Simulation summary

At the the RPA on the bulk modulus (on r²SCAN's orbitals) level, Nb4C3N [#166] shows a bulk modulus by the RPA of 307 GPa.